Within r²SCAN+rVV10, the (301) surface of La5Ge3N [I4/mcm, No. 140] (remark: perhaps lowered by a distortion) is found to have a surface formation energy of 1.06 J m⁻². Within r²SCAN, the (211) surface of Sc2PdAg [Fm-3m, No. 225] is found to have a surface formation energy of 1.37 J m⁻². Within r²SCAN+rVV10, the (201) surface of ScIrGe [Pnma] is found to have a surface formation energy of 2.03 J m⁻². Within r²SCAN, the (021) surface of Lu3BC3 [Cmcm, No. 63] is found to have a surface formation energy of 1.64 J m⁻². The (011) surface of Mg4NiPb [Immm, No. 71] (nonmagnetic calculation) was studied in r²SCAN, where its surface formation energy equals 0.54 J m⁻². Within r²SCAN, the (001) surface of Ba2Cu2Cd2S5 [C2/m, No. 12] is found to have a surface formation energy of 0.37 J m⁻². Within r²SCAN, the (101) surface of SrPdGe3 [I4mm, No. 107] is found to have a surface formation energy of 0.88 J m⁻². Within r²SCAN, the (100) surface of La6PtAg5 [Cmmm, No. 65] is found to have a surface formation energy of 0.84 J m⁻². Within r²SCAN, the (11-23) surface of Sc4AgZn3 [R-3m, No. 166] is found to have a surface formation energy of 1.56 J m⁻². Within r²SCAN, the (122) surface of V2FeSi [Ama2, No. 40] is found to have a surface formation energy of 2.56 J m⁻². Within r²SCAN, the (110) surface of NbCoSn [F-43m, No. 216] (nonmagnetic calculation) is found to have a surface formation energy of 2.29 J m⁻². Within GGA-PBEsol, the (001) surface of alpha-WB [I41/amd] is found to have a surface formation energy of 3.04 J m⁻².